Computed values

amorphous Ga2O3, Ga atom (neighbours O at 1.90, 2.01, 2.01, 2.05 and 2.18 Å; H at 1.73 Å; nearest metal Ga at 2.96 Å; 1.73 Å from the defect) at an O vacancy with one H 3.4 Å away (charge 0; as H on metal; the missing O was bonded to 3 Ga; the metals nearest to the vacant site are Ga at 2.2 Å, Ga at 2.4 Å, Ga at 2.6 Å, Ga at 3.1 Å and Ga at 3.3 Å) / HSE06 on r2SCAN geometries (remark: not checked against measurements; a learned potential made the glass; this method's Ga and In couplings were 30 to 70% too small in two measured radicals; the isotropic part lacks core polarization; this form is never the stable one in HSE06) / isotropic hyperfine coupling a_iso of gallium-69 37.5 MHz / ⁶⁹Ga hyperfine tensor principal component with the smallest absolute value 35.3 MHz / principal ⁶⁹Ga hyperfine coupling constant of intermediate magnitude 35.5 MHz / ⁶⁹Ga hyperfine principal value (largest in magnitude) 41.6 MHz
low-density a-InGaZnO₄ model with ρ = 4.75 g·cm⁻³, Ga atom (neighbours O at 1.85, 1.87 and 1.90 Å; nearest metal Ga at 3.23 Å; 2.91 Å from the defect) with the most spin in its sphere at an O vacancy holding one H (charge 0; as H on metal; the missing O was bonded to 2 In, 1 Ga and 1 Zn; nearest metals In at 1.9 Å, In at 2.5 Å, Zn at 2.6 Å, Ga at 2.9 Å and Zn at 3.4 Å) / LAK on r2SCAN geometries (remark: not checked against measurements; a learned potential made the glass; it may ionize in a larger cell; the isotropic part lacks core polarization; this form is never the stable one in HSE06) / isotropic hyperfine coupling a_iso of gallium-69 2609 MHz / ⁶⁹Ga hyperfine tensor principal component with the smallest absolute value 2553 MHz / principal ⁶⁹Ga hyperfine coupling constant of intermediate magnitude 2554 MHz / ⁶⁹Ga hyperfine principal value (largest in magnitude) 2721 MHz
amorphous gallium zinc oxide with an atomic Ga:Zn ratio of 2:1, Ga atom (neighbours O at 1.84, 1.91, 1.91, 1.96 and 2.06 Å; nearest metal Zn at 2.82 Å; 4.31 Å from the defect) at an O vacancy holding one H (charge 0; as H on metal; the missing O was bonded to 2 Ga and 1 Zn; nearest metals Ga at 1.7 Å, Ga at 1.9 Å, Zn at 2.0 Å, Zn at 3.1 Å and Ga at 3.3 Å) / r2SCAN meta-GGA (remark: not checked against measurements; a learned potential made the glass; it may ionize in a larger cell; this method's Ga and In couplings were 30 to 70% too small in two measured radicals; the isotropic part lacks core polarization; this form is never the stable one in HSE06) / isotropic hyperfine coupling a_iso of gallium-69 108 MHz / ⁶⁹Ga hyperfine tensor principal component with the smallest absolute value 105 MHz / principal ⁶⁹Ga hyperfine coupling constant of intermediate magnitude 105 MHz / ⁶⁹Ga hyperfine principal value (largest in magnitude) 113 MHz